Calculated properties

We ran PBEsol ΔSCF on r2SCAN+rVV10 geometries on an O atom (in a molecule with no bond to the surface; bonded to C and Si; accepting an H bond from O) of intact adsorbed SiMe3(OEt) on α-cristobalite SiO2(101) with 4.9 single silanols per nm² (coverage 0.61 per nm²) (remark: not checked against measurements) and found that its core-level O 1s binding-energy shift (relative to O bonded to C and Si in gaseous SiMe3(OEt)) is 0.39 eV.
When an O atom (of a hydroxyl; neighbours Zn at 2.07 Å (which has 4 O), In at 2.17 Å (6 O), In at 2.29 Å (6 O); H at 0.991 Å; 0.99 Å from the defect) at interstitial H (charge -1; as a hydroxyl; nearest metals In at 2.5 Å, In at 2.5 Å, In at 2.8 Å, Zn at 2.8 Å and In at 3.0 Å) in amorphous InGaZnO4 (cooled at 270 K/ps) is calculated with LAK ΔSCF on r2SCAN geometries (remark: a learned potential made the glass; metals trap two of the electrons, and in HSE06 such forms are almost never as stable as charge +1; without the cell's charged background, about 0.2 eV higher per unit of positive charge), the ΔBE(O 1s) relative to the O mean in the defect-free film is 1.35 eV.
We ran HSE06 ΔSCF on r2SCAN geometries on a complex of hydrogen in an interstitial position and a silicon atom occupying an aluminum lattice site in alpha-aluminium oxide (R-3c) (charge 0, atom: O with 1 Si at 1.75 Å and 3 Al at 1.91 to 2.05 Å, 1.8 Å from the defect) (remark: such values missed their lab check) and found that its O 1s BE shift vs. pristine crystal is 0.89 eV.
When an O atom (bonded to 1 Si at 1.73 Å and 3 Hf at 2.26 to 2.27 Å; bonded to the added Si; 4.4 Å into the monoclinic HfO2(010) from the electrode's outer plane) at Si on Hf's site (3.4 Å into the monoclinic HfO2(010) from the electrode's outer plane) in a stack of TiN(001)/m-HfO2(010)/TiN(001) (+7.5 O/nm²) is calculated with PBEsol ΔSCF on r2SCAN geometries (remark: atoms' shifts narrowly missed their lab check; one small model of the interface), the E_B(O 1s, with defect) − E_B(O 1s, same atom without defect) is 1.15 eV, the initial-state contribution to the O 1s core-level shift relative to the same atom without the defect is 0.86 eV and the O 1s chemical shift due to final-state effects, relative to the same atom in the defect-free system is 0.29 eV.
When an O atom (bonded to H and O) of intact adsorbed H2O2 on pristine Rh(111) (areal coverage of 1.01 per square nanometer) is calculated with PBEsol ΔSCF on r2SCAN+rVV10 geometries (remark: not checked against measurements; at best metastable, as a reacted form is lower), the O 1s binding energy plus the adsorbate-free surface's work function, minus the 1s binding energy of O bonded to H and O in gas-phase H2O2 is -4.06 eV.
When an O atom (bonded to 3 Al at 1.77 to 1.93 Å; 3.1 Å from the defect's centre; 3.2 Å into the amorphous Al2O3 from the interface) at an O vacancy with added F (charge +1; 0.9 Å into the amorphous Al2O3 from the interface) in a stack of amorphous Al2O3 layer on beta-Ga2O3(-201) is calculated with r2SCAN ΔSCF on HSE06 geometries (remark: atoms' shifts narrowly missed their lab check; one small model of the interface; the glass has partly ordered), the E_B(O 1s, with defect) − E_B(O 1s, same atom without defect) is 0.66 eV.
When interstitial O next to interstitial O in 4H-SiC (P63mc) (4H polytype, charge -2, atom: O with 1 C at 1.44 Å and 2 Si at 1.63 to 2.09 Å, part of the defect) is calculated with HSE06 ΔSCF on r2SCAN geometries (remark: such values missed their lab check), the O 1s core-level binding energy shift relative to substitutional O on the C site in charge state +2 is -3.09 eV.
We ran HSE06 ΔSCF on an O atom (bonded to 3 Hf at 1.94 to 2.21 Å; 3.2 Å from the defect's centre; 1.9 Å into the amorphous HfO2 from the interface) at an O vacancy with 2 N in place of 2 O beside it (charge +2; 0.8 Å into the amorphous InGaZn4O7 from the interface) in a stack of a-HfO2-coated a-InGaZn4O7 (remark: atoms' shifts narrowly missed their lab check; one small model of the interface; includes a wider rearrangement of the stack; atoms move off their sites) and found that its E_B(O 1s, with defect) − E_B(O 1s, same atom without defect) is 0.88 eV.
When an O atom (bonded to 2 Si at 1.59 to 1.76 Å with an angle of 162°; 2.2 Å from the defect's centre; 2.5 Å into the amorphous Si4O5N2 from the interface) at interstitial H (charge -1; 4.2 Å into the amorphous Si4O5N2 from the interface) in a stack of Si4O5N2 layer on the (001) surface of silicon is calculated with HSE06 ΔSCF (remark: atoms' shifts narrowly missed their lab check; one small model of the interface), the O 1s BE shift (reference: mean peak position inside the amorphous Si4O5N2, defect absent) is -1.79 eV.
We ran r2SCAN ΔSCF on an O atom (bonded to 1 Si at 1.61 Å and 1 W at 1.95 Å with an angle of 135°; 2.2 Å into the amorphous SiO2 from the electrode's outer plane) in a stack of metal-insulator-metal stack (amorphous SiO2, W(110) electrodes, O excess of 1.8 atoms/nm²) (remark: atoms' shifts narrowly missed their lab check; one small model of the interface; the stack has a lower, rebuilt form; the shift's zero is unsure by a few tenths of an eV) and found that its O 1s binding energy shift relative to the average in amorphous SiO2 at 3 to 5.5 Å from the metal is -1.68 eV.
We ran LAK ΔSCF on r2SCAN geometries on an O atom (of a hydroxyl; neighbours Zn at 2.08 Å (which has 4 O), In at 2.18 Å (5 O), In at 2.35 Å (6 O); H at 0.985 Å; 0.99 Å from the defect) at interstitial H (charge +1; as a hydroxyl; nearest metals In at 2.5 Å, In at 2.7 Å, Zn at 2.7 Å, In at 2.9 Å and In at 3.1 Å) in amorphous phase of In-Ga-Zn-O with 10:1:1 cation stoichiometry (remark: a learned potential made the glass; without the cell's charged background, about 0.2 eV higher per unit of positive charge) and found that its ΔBE(O 1s) relative to the O mean in the defect-free film is 2.03 eV.
When an O atom (bonded to 2 Si at 1.61 to 1.69 Å with an angle of 157°; 1.7 Å from the defect's centre; 0.1 Å into the amorphous SiO2 from the Si0.75Ge0.25/SiO2 interface at the channel's lower face) at a Si dangling bond (backed by two Ge and one O) (charge -1; at the Si0.75Ge0.25/SiO2 interface at the channel's lower face) in a stack of HfO2/SiO2/Si0.75Ge0.25(001) (channel strained to Si) is calculated with PBEsol ΔSCF on HSE06 geometries (remark: atoms' shifts narrowly missed their lab check; one small model of the interface; the alloy is an ordered stand-in), the O 1s BE shift vs. the mean BE inside defect-free a-SiO2 on the channel's top surface is -2.01 eV, the initial-state part of the O 1s shift (relative to the mean line inside the amorphous SiO2 on the channel's upper face without the defect) is -0.82 eV and the final-state (screening) part of the O 1s shift (relative to the mean line inside the amorphous SiO2 on the channel's upper face without the defect) is -1.19 eV.